DFT results

- CrNiB8 in C2/m: DFT-PBEsol mean bond length between the Ni site and its 12 nearest neighbours 2.165 Å